[r2SCAN+U] UTlCs2Br6 (Pmmn): volume per atom = 45.6 A^3/atom